Formula; Symmetry; System; Theory; Remark; Result; experiment
CaCu5-type lanthanum pentanickel(10-10) slab; -; terminated by LaNi over Ni; r2SCAN; -; workfunction 3.15 eV; LaNi5 (phase not stated): work function = 3.47 eV (1200 to 1450 K, thermionic, at maximum emission current, thermionic emission)
germanium; -; copper interstitial migration, charge state +1; HSE06; "The lowest form's or the saddle's largest moves, in the smaller cell and then in HSE06, add up to over 0.8 Å, so HSE06's value is less sure; In this method r2SCAN's two structures are level within 0.03 eV, so they probably aren't its own minimum and saddle, and its own barrier may be higher"; activation energy for 3D migration 0.00 eV; -
o-hafnia; Pca21; tin substitutional on hafnium; r²SCAN with HSE06 band edges; further charges may be stable; emission bandwidth at 300 K for hole capture by a center of charge -2 0.68 eV; -
HgBeSe2; I-42d; europium substitutional on mercury; r²SCAN with HSE06 band edges; -; "ε(+/0) − E_v 0.54 eV; E_c − ε(+/0) 1.32 eV"; -
B3 magnesium telluride; -; lithium substitutional on magnesium; r²SCAN+rVV10 with HSE06 band edges; further charges may be stable; "ε(0/-) − E_v 0.90 eV; E_c − ε(0/-) 2.43 eV"; -
rocksalt lithium chloride; -; V_Cl migration, charge state +1; r2SCAN; -; migration barrier for the shortest hop (3.61 Å) 0.77 eV; -
Zr3TiO8; I-42m; chlorine substitutional on oxygen, Wyckoff site 8i, x = 0.22, y = 0.22, z = 0.41; r²SCAN with HSE06 band edges; -; "ε(+/0) − E_v 4.30 eV; E_c − ε(+/0) 0.83 eV"; -
GdAlO3; Imma; (121) surface, ending in 2 O over O; r2SCAN; -; Δz of surface O (positive away from the slab center) -0.15 Å; -